CoNi2B3 (cobalt nickel boride) (No. 12) | MACE-MPA-0 (machine-learned potential) | lowest optical phonon at the zone centre (negative if imaginary) 131.5 cm⁻¹
AlNb6SiC4 (No. 187) | PET-MAD-S 1.6 (machine-learned potential) | lowest optical phonon at the zone centre (negative if imaginary) 75.45 cm⁻¹
Sn3PtS5Se3 (No. 6) | MACE-MPA-0+D3(BJ) (machine-learned potential) | lowest optical phonon at the zone centre (negative if imaginary) 25.40 cm⁻¹
BaSrSb (barium strontium antimonide) (No. 44) | MACE-MPA-0 (machine-learned potential) | lowest optical phonon at the zone centre (negative if imaginary) 40.69 cm⁻¹
AlN (Fm-3m), -3% biaxial strain in the (110) plane | DFT (r2SCAN) | lowest optical phonon at the zone centre (negative if imaginary) 486.5 cm⁻¹
TaTiWC3 (tantalum titanium tungsten carbide) (No. 107) | PET-OMat-S (machine-learned potential) | lowest optical phonon at the zone centre (negative if imaginary) 109.3 cm⁻¹
rutile NiF2, ε_biax = -0.8% in the (001) plane | MACE-MPA-0 (machine-learned potential) | lowest optical phonon at the zone centre (negative if imaginary) -33.09 cm⁻¹
SiGe (Pmm2), +2.4% biaxial strain in the (001) plane | DFT (PBE) | lowest optical phonon at the zone centre (negative if imaginary) 94.60 cm⁻¹
ordered AlP0.5As0.5 (No. 156), uniaxial [11-20] strain of +1.5%, laterally clamped | DFT (r2SCAN) | lowest optical phonon at the zone centre (negative if imaginary) 52.84 cm⁻¹ | mean electronic relative permittivity 7.823 | long-wavelength refractive index (mean over directions) 2.797
CuLuPF (No. 160) | PET-MAD-S 1.6 (machine-learned potential) | lowest optical phonon at the zone centre (negative if imaginary) 115.6 cm⁻¹
HfSTe, two-dimensional structure, -1.2% in-plane biaxial strain | PET-MAD-S 1.6 (machine-learned potential) | lowest optical phonon at the zone centre (negative if imaginary) 95.68 cm⁻¹
KInS2 (potassium indium sulfide) (No. 166), keeping the KLuS2 lattice | DFT (PBE) | lowest optical phonon at the zone centre (negative if imaginary) 87.07 cm⁻¹ | mean electronic relative permittivity 5.535 | long-wavelength refractive index (mean over directions) 2.353
RuCoPdSi6 (P3m1) | PET-OMat-S (machine-learned potential) | lowest optical phonon at the zone centre (negative if imaginary) 70.24 cm⁻¹
BAlAsSb (No. 160) | DFT (PBE) | lowest optical phonon at the zone centre (negative if imaginary) 63.61 cm⁻¹
AuPdSn2 intermetallic (No. 156) | PET-OMat-S (machine-learned potential) | lowest optical phonon at the zone centre (negative if imaginary) 31.04 cm⁻¹
perovskite CrLuO3, at a pressure of 3 GPa | PET-OMat-S+D3(BJ) (machine-learned potential) (remark: not the ground state) | lowest optical phonon at the zone centre (negative if imaginary) 77.91 cm⁻¹